formula	symmetry	case	functional	remark	result
rhombohedral LaCrH<sub>6</sub>	R-3m	-	RPA@r2SCAN	not the ground state	formation enthalpy -0.2 eV atom⁻¹
tetragonal Ba<sub>4</sub>Co<sub>4</sub>SiGe<sub>3</sub>	I4mm	under biaxial strain of -1% in the (001) plane	PBEsol	-	density of states within about 0.4 eV of the Fermi energy 0.763 states/eV per atom; E(ε) − E(0) 1.340 meV atom⁻¹; direction-averaged in-plane stress σ<sub>ip</sub> (positive for tension) -0.803 GPa
tetragonal Ti<sub>2</sub>Rh<sub>2</sub>Co<sub>2</sub>ZnAl	P-4m2	-	r2SCAN+rVV10	-	V/N 13 Å^3/atom
tetragonal SrY<sub>2</sub>Cl<sub>8</sub>	P4/mmm	-	r²SCAN	-	V/N 27 Å^3/atom
tetragonal Sr<sub>6</sub>AlGaO<sub>2</sub>	P4/mmm	P4/mmm ordering, 67% unlike pairs	BEEF-vdW	-	density of states within about 0.4 eV of the Fermi energy 0.690 states/eV per atom; relative energy vs. Fm-3m ordering -0.068 meV atom⁻¹
triclinic C<sub>10</sub>H<sub>8</sub>Cl<sub>2</sub>CuI<sub>2</sub>N<sub>2</sub>	P-1	+1.5% [100] uniaxial strain, lateral dimensions fixed	r2SCAN+D3(BJ)	-	theoretical VBM–CBM gap 1.2 eV
rhombohedral As<sub>2</sub>Ga<sub>2</sub>S<sub>3</sub>Te<sub>3</sub>	R3m	under biaxial strain of -1% in the (0001) plane	r2SCAN+rVV10	-	E(ε) − E(0) 1.513 meV atom⁻¹; direction-averaged in-plane stress σ<sub>ip</sub> (positive for tension) -1.132 GPa
tetragonal CuTa<sub>2</sub>O<sub>6</sub>	P-42<sub>1</sub>m	-	r²SCAN	doubtful	directionally averaged hole effective mass (harmonic mean) 3.334 m_0
trigonal NaLiV<sub>2</sub>S<sub>4</sub>	P-3m1	constrained to the NaLiTa<sub>2</sub>S<sub>4</sub> lattice	HSE06	-	elastic constant C<sub>13</sub> 12.50 GPa; elastic constant C<sub>33</sub> 117.9 GPa; elastic constant C<sub>44</sub> 33.54 GPa; ν (Hill average) 0.184; longitudinal sound velocity v<sub>l</sub> (polycrystalline) 5.984 km/s; v<sub>t</sub> (polycrystal) 3.726 km/s
trigonal In<sub>3</sub>As<sub>2</sub>Sb	P-3m1	+2.4% [0001] uniaxial strain, lateral dimensions fixed	MS-B86bl	-	density of states within about 0.2 eV of the Fermi energy 0.487 states/eV per atom
orthorhombic RhCo<sub>3</sub>Ni<sub>2</sub>	Amm2	-	PBEsol	without LO-TO splitting	highest phonon wavenumber at q = 0 (without LO–TO splitting) 299 cm-1
K2BaIrO5	Immm	+1% biaxial strain in the (001) plane	r²SCAN	doubtful	longest Ir bond length in the first coordination shell 1.948 Å